Simulation summary

formula	symmetry	case	method	remark	result
MgO (magnesia)	Fm-3m	Mg recoil, bonded to 6 O, 184-atom cell at 0 K, kicked about 3° off [111], 52° from pointing at a bonded neighbour, on a line that passes 0.2 Å from the O atom 3.6 Å ahead, one trajectory after a recoil of 67.5 eV	r2SCAN molecular dynamics	-	recoil atom displacement after 3.41 fs 0.78 angstrom; recoil atom displacement after 4.89 fs 1.11 angstrom; recoil atom displacement after 6.91 fs 1.55 angstrom; recoil atom displacement after 10.08 fs 2.20 angstrom; recoil atom displacement after 15.48 fs 2.84 angstrom; recoil atom displacement after 22.85 fs 3.05 angstrom
gaseous Zn(CH2SiMe3)Cl	-	name: chloro(trimethylsilylmethyl)zinc	ωB97M-V//ωB97X-D3(BJ)	-	C 2p AO contribution to the ionized MO (vertical ionization) 72 %; Cl 3p AO contribution to the ionized MO (vertical ionization) 8 %; Zn 4s AO contribution to the ionized MO (vertical ionization) 7 %; Si 3p AO contribution to the ionized MO (vertical ionization) 6 %; √⟨r²⟩ of the orbital emptied upon vertical ionization 2.2 angstrom
SiO2 on diamond(111)	-	C atom (bonded to 4 C at 1.54 to 1.55 Å; 1.2 Å into the diamond from the interface) in a stack	r2SCAN ΔSCF on HSE06 geometries	atoms' shifts narrowly missed their lab check; one small model of the interface	core-level C 1s binding-energy shift (relative to the mean line inside the diamond) -0.22 eV
bare TiN (100) substrate	-	reacted HBr (split into Br (on Ti) and H (on Ti)), coverage 0.86 per nm²	r2SCAN on r2SCAN+rVV10 geometries	other products may be lower	work function of the adsorbate-covered surface 4.20 eV
aqueous conversion of [Cu(H2O)6]²⁺ (octahedral, doublet) to [Cu(H2O)4]²⁺ (square planar, doublet)	-	balanced by liquid water	r2SCAN-D4/SMD//B3LYP-D4 with no outer waters	not checked against measurements	ΔG⦵ at 25 °C 35.6 kJ mol⁻¹
gaseous Mg(OMe)2	-	name: dimethoxomagnesium	ωB97M-V without VV10//ωB97X-D3(BJ)	not checked against measurements	rotationally averaged electronic polarisability in the static limit 8.22 Å³
Rh(111) with 1.0×10¹⁴ Br/cm² on its terrace	-	etch step *RhBr + *Br → RhBr2(g) (the Rh is an adatom, and takes Br from the terrace), 0.99 nm² cell	rev-vdW-DF2//r2SCAN+rVV10	not checked against measurements; its electronic state is in doubt; r2SCAN+rVV10's magnetism here may be an artefact	energy of reaction to the adsorbed products, desorption energy not included -0.23 eV
amorphous InGaZnO4 (cooled at 3 K/ps)	-	Ga atom (bonded to 4 O; 3.63 Å from the defect) at interstitial H (charge +1; as a hydroxyl; nearest metals Ga at 2.5 Å, Ga at 2.5 Å, In at 2.7 Å, In at 2.7 Å and In at 3.0 Å)	HSE06 on r2SCAN geometries	such values missed their lab check; a learned potential made the glass	NQCC C_Q for Ga-71 15.7 MHz
NiSi (nickel monosilicide)	Pnma	point defect Mn_{Si}	r2SCAN	not checked against measurements	ΔEf relative to the most stable Mn site (Ni-rich limit set by E_f = 0 for a native defect) 0.00 eV; ΔEf relative to the most stable Mn site (Si-rich limit set by E_f = 0 for a native defect) 3.07 eV; formation energy relative to the most stable Mn site, at the midpoint of the chemical potential range 0.96 eV
elementary step SiH2F2* + * → SiH2F* + F* on NbSi2(10-12) with Si termination	-	-	r2SCAN+rVV10//rev-vdW-DF2	not checked against measurements	energy change of the surface reaction, each species adsorbed on its own 0.04 eV
surface reaction CH3CH_ads → CH3C_ads + H_ads on Al3Sc(111), Al/Sc termination	-	-	r2SCAN+rVV10//rev-vdW-DF2	the same calculation in rev-vdW-DF2 missed its lab check	transition-state energy relative to the adsorbed reactant 1.41 eV
Al_n cluster (n = 6) on a 4H-SiC(0001) slab with all top Si atoms singly H-terminated	-	lowest form found, unreacted with the surface	PBEsol	the same calculation in r2SCAN+rVV10 missed its lab check; a larger cell may hold a lower, longer shape; rests on an intact structure that is metastable against reacting with the surface	energy to remove one atom from the cluster as an isolated adatom 2.98 eV